Calculated properties

DFT-LDA gives monoclinic indium(II) selenide a lowest optical-branch frequency at the BZ center (negative for an imaginary mode) of 48.90 1/cm.
DFT (PBE) predicts that Mo3Ti intermetallic (space group Pm-3n) has a lowest optical-branch frequency at the BZ center (negative for an imaginary mode) of 118.7 1/cm.
PET-MAD-S 1.6 (machine-learned potential) gives C1 N5 V6 (space group P2/m) a lowest optical-branch frequency at the BZ center (negative for an imaginary mode) of -298.2 1/cm.
MACE-MPA-0 (machine-learned potential) predicts that Ag3In2Sn intermetallic (space group P4/mmm) has a lowest optical-branch frequency at the BZ center (negative for an imaginary mode) of 21.46 1/cm.
DFT (PBEsol) predicts that lead(II) titanate (space group R3m) (on the lattice of BaTiO3) has a lowest optical-branch frequency at the BZ center (negative for an imaginary mode) of 51.72 1/cm, a direction-averaged optical dielectric constant of 7.318, a direction-averaged n(0) of 2.705 and a birefringence (n_e − n_o) of -0.216. When unstrained PbTiO3 (P4mm) is measured, the electronic permittivity is 6.25. When unstrained PbTiO3 (tetragonal, P4mm) is measured, the refractive index is 2.75 (at 589 nm).
DFT (PBE) predicts that Cd1 N2 Si1 (space group R3m) (on the lattice of ZnSiN2) has a lowest optical-branch frequency at the BZ center (negative for an imaginary mode) of 67.13 1/cm.
MACE-MPA-0 (machine-learned potential) gives ordered CdSe0.25S0.25Te0.5 (space group P2/m) a lowest optical-branch frequency at the BZ center (negative for an imaginary mode) of -53.47 1/cm.
PET-MAD-S 1.6 (machine-learned potential) gives ordered Si0.5Ge0.5 (space group R-3m) (+1% uniaxial strain along [11-20]) a lowest optical-branch frequency at the BZ center (negative for an imaginary mode) of 90.91 1/cm.